Calculations on the (101) surface of ThGeSe3 (P21/m) with r2SCAN+D4 yield a surface energy σ of 0.3 J/m². Calculations on a dilute Cu solute in Ti8C2N5 (Immm) with PBEsol yield a dissolution energy of copper of 3.34 eV, an E_sol(Cu) at the solubility limit of 3.34 eV, a Cu solute misfit volume ΔV of -0.2 Å³ and a solution enthalpy difference (at saturation minus from the element) of 0.00 eV. Calculations on Co4Th7Ge2Si7 (P21/m) with r2SCAN yield a shear modulus G of 62 GPa and a tensile modulus of 157 GPa. Calculations on HfCu2AgLiTe2S2 (Cmm2) with r2SCAN yield a net magnetization of 0.0 Bohr magnetons per atom. With HSE06, we obtain for GaAlAs2 (P41212) a calculated lowest direct bandgap of 1.98 eV and a calculated E_gap with SO coupling of 1.56 eV. Calculations on the (10-10) surface of epsilon-NiIn (P6/mmm) (slab: large) with RPBE yield a ΔE_H (RPBE) of -0.26 eV. Calculations on the (101) surface of CdSiI2F4 (I-4) with r2SCAN yield a surface energy σ of 0.1 J/m². Calculations on Ni2Tb2O7 (Fd-3m) with r2SCAN yield a mean atomic volume of 11 A^3/atom. Calculations on ordered Cd0.9375Zn0.0625SeS (P1) with r2SCAN yield a ΔE_f of -0.5 eV per atom. Calculations on Bi2PbO4 (P2) with optB86b-vdW yield a ΔE_f of -1.3 eV per atom. With r2SCAN, we obtain for RbLiBaCaH6 (R3) a ΔE_f of -0.5 eV per atom. With r2SCAN, we obtain for Ga2N (R3m) a bulk modulus B of 122 GPa. Calculations on Pt2Ti4B9 (P3m1) (no spin) with r2SCAN yield a ΔE_f of -0.9 eV per atom. With DD-r2SCANH with spin-orbit coupling, we obtain for Be3ZnTe4 (P3m1) an offset of the lowest direct gap above the band gap computed with DD-r²SCANH of 0.47 eV. With r2SCAN, we obtain for a (001)-oriented Pd2Nb surface (I4/mmm) a vacuum work function of 5.0 eV. With r2SCAN+rVV10, we obtain for ordered AlSb0.5As0.5 (P-4m2) a shear modulus G of 38 GPa and a tensile modulus of 95 GPa.